Computed values

Compound	Symmetry	Theory	Result	observed
tantalum rhenium telluride (TaReTe₂)	P6̄	r2SCAN+rVV10	theoretical energy gap 0.00 eV	-
Ti3O5	Cmcm	r²SCAN	heat of formation -3.23 eV/atom	Ti3O5 (C2/m): formation enthalpy = -588 kcal/mol (298 K)
elpasolite Rb₂NaBiF₆	-	PBE	heat of formation -2.64 eV/atom	-
ordered Sr₀.₅Ca₀.₅AgBi	P3m1	HSE06+D3	V/N 25.9 Å³/atom	-